{"compound": "Ti2W2C3", "space_group": "R3m", "method": "r2SCAN", "N(E) within ~0.2 eV of E_F [states/eV per atom]": 0.422}
{"compound": "SrCuAs", "space_group": "P4/nmm", "method": "PBEsol", "density [g/cm3]": 5.884, "mean nearest-neighbour distance [Å]": 2.733, "unit-cell edge length a [Å]": 4.291, "cell length c [Å]": 6.932, "⟨d_NN⟩ (As site, 4-fold coordination) [Å]": 2.570}
{"compound": "Mg3Rh4Ga", "space_group": "P4/mmm", "method": "PBEsol", "incompressibility [GPa]": 144}
{"compound": "Sn5Ge3O8", "space_group": "P4mm", "system": "+1.5% biaxial strain in the (001) plane, other dimensions held", "method": "LDA", "orientationally averaged effective hole mass (harmonic average) [m0]": 1.823}
{"compound": "MgPb3S3Se", "space_group": "R3m", "method": "PET-MAD-S 1.6 (machine-learned potential)", "V/N [A^3/atom]": 25}
{"compound": "Al6As5Sb", "space_group": "P3m1", "method": "LDA", "m_e* [m0]": 0.36}
{"compound": "LuAu2", "space_group": "P6/mmm", "system": "+3.6% uniaxial strain along [0001]", "method": "WC", "V/N [A^3/atom]": 21}
{"compound": "Co2PtCu4", "space_group": "Imm2", "method": "EAM (force field)", "softest optical mode frequency at q = 0 (negative if unstable) [cm^-1]": 51.91}
{"compound": "scandium disilicate", "space_group": "P21/c", "method": "HSE06", "remark": "doubtful: it includes the strain energy of another functional's geometry", "enthalpy of formation [eV atom⁻¹]": -3.4}
{"compound": "BaTi2HfO6", "space_group": "P4/mmm", "method": "PBEsol", "N(E) within ~0.2 eV of E_F [states/eV per atom]": 0.458}
{"compound": "TaNbAgCo3", "space_group": "R3m", "method": "r2SCAN", "remark": "doubtful: the cells may be in different spin or electronic states, so their differences needn't come from the stated change", "density [g/cm3]": 11.32, "mean nearest-neighbour distance [Å]": 2.525, "cell length c [Å]": 12.03, "⟨d_NN⟩ (Ag site, 6-fold coordination) [Å]": 2.446}
{"compound": "FeV2TeSe5", "space_group": "Cm", "system": "on the lattice of FeV2TeS5", "method": "r²SCAN+rVV10", "N(E) within ~0.2 eV of E_F [states/eV per atom]": 0.240, "spin polarization ratio near the Fermi energy [%]": -8.15, "largest atomic spin magnetic moment [μB]": 2.616}
{"compound": "Ba3OS2", "space_group": "P-3m1", "system": "P-3m1 order with 17% unlike pairs", "method": "PBEsol", "V/N [A^3/atom]": 28}
{"compound": "BaPbAu2As2", "space_group": "P-3m1", "system": "-0.8% biaxial strain in the (11-20) plane", "method": "PBEsol", "V/N [A^3/atom]": 24}
{"compound": "Sr8Ir4CoPd3", "space_group": "R3m", "method": "HSE06", "theoretical band gap E_g [eV]": 0.0}
{"compound": "NbIrCuAl5", "space_group": "P3m1", "method": "PET-OMat-S (machine-learned potential)", "V/N [A^3/atom]": 16}
{"compound": "Pb3GeSe4", "space_group": "R-3m", "method": "optB88-vdW", "remark": "doubtful: it includes the strain energy of another functional's geometry", "enthalpy of formation [eV atom⁻¹]": -0.5}
{"compound": "AgAu6In2", "space_group": "C2/m", "method": "SevenNet-l3i5 (machine-learned potential)", "V/N [A^3/atom]": 19}
{"compound": "CdPd5Zn2", "space_group": "I4/mmm", "system": "on the lattice of CdAg5Zn2", "method": "PBEsol", "remark": "doubtful", "N(E) within ~0.2 eV of E_F [states/eV per atom]": 0.385}
{"compound": "InScSe2", "space_group": "P4/mmm", "method": "revTPSS", "N(E) within ~0.2 eV of E_F [states/eV per atom]": 0.680, "average v_F [10⁵ m/s]": 4.952}
{"compound": "ordered Sn0.0625Ge0.8125Si0.125", "space_group": "P3m1", "method": "HSE06", "theoretical minimum direct band gap [eV]": 0.238}
{"compound": "Hg2Pb3S4Se", "space_group": "I-4m2", "method": "LDA", "orientationally averaged effective hole mass (harmonic average) [m0]": 0.592}
{"compound": "CrBr2", "space_group": "C2/m", "method": "PBEsol+DMFT", "largest persistent d-electron local moment in the paramagnet [μB]": 4.001, "maximum short-time (τ = 0) d-shell moment [μB]": 4.059}
{"compound": "tin", "space_group": "P63/mmc", "method": "SCAN", "N(E) within ~0.2 eV of E_F [states/eV per atom]": 0.056}